Computed values

[r²SCAN+rVV10] ScB2N3 (C2/m): ⟨dNN⟩ (Sc site, 3-fold coordination) = 2.033 Å
[DFT-PBEsol] ordered Sc0.25Al0.75N (C2/m): ⟨dNN⟩ (Sc site, 3-fold coordination) = 2.064 Å